| compound | symmetry | system | method | result |
|---|---|---|---|---|
| trigonal As₂Ga₆N₃P | P31m | - | DFT-PBEsol | near-Fermi-level density of states (DOS, window half-width ≈ 0.4 eV) 0.115 states/eV per atom; G_H 47.94 GPa; Young's modulus (Voigt–Reuss–Hill average) 124.3 GPa; single-crystal elastic constant C11 157.0 GPa; single-crystal elastic constant C12 75.71 GPa; single-crystal elastic constant C13 57.90 GPa |
| tetragonal Cl₈InK₂Tl | I4̄ | under 3 GPa pressure | DD-r²SCANH | computed lowest direct bandgap 5.670 eV |